Computed values

A C atom (bonded to 1 H at 1.09 Å, 1 C at 1.68 Å and 2 Si at 1.86 Å; 0.5 Å from the defect's centre; 0.1 Å into the amorphous SiO2 from the interface at the Si face (0001) of 4H-SiC) at a C dangling bond (backed by three Si, a C adatom over a second-layer C) with added H (charge +2; 0.5 Å into the amorphous SiO2 from the interface at the Si face (0001) of 4H-SiC) in a stack of SiO2/4H-SiC stack with (0001) and (000-1) interfaces (model 2) was studied in HSE06 ΔSCF (remark: atoms' shifts narrowly missed their lab check; one small model of the interface; the defect has rebonded away from its first site), where its XPS binding-energy shift of C 1s from the same atom's defect-free value equals 2.40 eV.
Within PBEsol ΔSCF on r2SCAN+rVV10 geometries, a surface F atom (bonded to Hf; 0.5 Å below the adsorbate-free surface's top heavy atom) beside intact adsorbed H2O2 on monoclinic HfO2(-111) fluorinated to 18.3 F atoms/nm² (adsorbed at an areal density of 0.76/nm²) (remark: its lab check passed, but had no case like this; the surface is metastable, as it has a lower form; a bond of the surface opens) is found to have an E_B(F 1s) (adsorbate-free surface E_vac = 0, calibrated to one experimental line) of 691.07 eV.